Computed values

Task: estimate the DFT (PBEsol) result for BaPbHf2O6 (space group P4/mmm) (+0.75% biaxial strain in the (110) plane) (remark: doubtful).
Answer: conduction-band effective mass 0.83 m_e

Task: estimate the HSE06@PBE result for orthorhombic BaSrCa2Sn2 (space group Pmn21) (+3.6% [001]/[100] shear strain).
Answer: computed min. direct gap 0.626 eV

Task: estimate the r2SCAN meta-GGA result for SiC (space group P-6m2).
Answer: isotropic shear modulus μ (Hill approximation) 173.1 GPa, Young's modulus E in the Hill approximation 404.8 GPa, single-crystal elastic constant C11 502.8 GPa, single-crystal elastic constant C12 88.50 GPa and single-crystal elastic constant C13 26.23 GPa
When SiC (phase not stated) is measured, the shear modulus is 165 GPa and the Young's modulus is 440 GPa (ceramic, fully dense).

Task: estimate the DFT (PBEsol) result for D019 YAl3 (space group P63/mmc) (-1.2% biaxial strain in the (0001) plane).
Answer: strain along the (0001) plane normal 0.577 %

Q: What does DFT (PBEsol) give for tetragonal LaMn4Al8 (space group I4/mmm)?
A: The magnetic moment per atom is 0.7 Bohr magnetons per atom.

Q: What does r2SCAN meta-GGA give for CuIn (space group R-3m) (at 15 GPa)?
A: The V/N is 16 Å³/atom.

Q: What does PET-MAD-S 1.6 (machine-learned potential) give for w-BN (space group P63mc) (-1.5% biaxial strain in the (0001) plane)?
A: The strain energy is 8.892 meV/atom and the average in-plane stress (σxx + σyy)/2 (tensile > 0) is -16.67 GPa.

Task: estimate the DFT (PBE) result for trigonal CoAl2 (space group P-3m1).
Answer: magnetic moment per atom 0.2 Bohr magnetons per atom

Task: estimate the PBE+D3(BJ) result for hexagonal SnMoSe2Te2 (space group P-6m2).
Answer: ΔHf -0.3 eV/atom

Task: estimate the r2SCAN meta-GGA result for monoclinic In5AlN3Sb3 (space group Pm) (at the lattice parameters of Ga5AlN3Sb3).
Answer: computed bandgap 0.0 eV

Q: What does DFT (PBE) give for rhombohedral InGa2AlO6 (space group R3) ((0001) biaxial strain, ε = -0.5%) (remark: doubtful)?
A: The directional harmonic mean hole mass ⟨1/mh*⟩⁻¹ is 1.619 m_e.

Q: What does PET-MAD-S 1.6 (machine-learned potential) give for orthorhombic W2MoSi6 (space group C222) ((010) biaxial strain, ε = +1%)?
A: The V/N is 13 Å³/atom.